DFT results

## gaseous C3H8, name: propane
ωB97M-V//ωB97X-D3(BJ) results
remark: unsure, as CCSD(T) disagrees
vertical ionization energy: 11.73 eV

## conversion of H$_2$O$_2$ and SiBr(SiH$_3$)$_3$ to HBr and Si(OOH)(SiH$_3$)$_3$ in an aqueous medium, undissociated molecules at 1 mol/L in pure water, no explicit solvent
DLPNO-CCSD(T)/CBS//B3LYP-D4 plus ωB97M-V/SMD solvation results
remark: checked against only a few measurements
Gibbs energy of reaction at 25 °C: 41.4 kJ/mol

## gaseous ZnFCl, name: chlorofluorozinc
ωB97M-V//ωB97X-D3(BJ) results
remark: not checked against measurements
adiabatic ionization energy: 12.01 eV
vertical electron affinity: 0.18 eV
adiabatic electron affinity: 1.01 eV
anion vertical detachment energy: 2.25 eV

## Rh$_3$Te$_8$ (R$\bar{3}$, No. 148), r2SCAN structure
LAK + Boltzmann transport with a constant mean free path results
remark: the same calculation in r2SCAN missed its lab check; without dispersion, so weakly bound layers or chains may lie too far apart; so anisotropic that a polycrystal's value can lie far from the mean
ordinary weak-field Hall coefficient at 295 K (negative if electron-like) (field along a): -17.7 ×10⁻¹⁰ m³/C
ordinary weak-field Hall coefficient at 295 K (negative if electron-like) (field along c): -15.8 ×10⁻¹⁰ m³/C
ordinary weak-field Hall coefficient at 295 K (negative if electron-like) (averaged over directions): -17.1 ×10⁻¹⁰ m³/C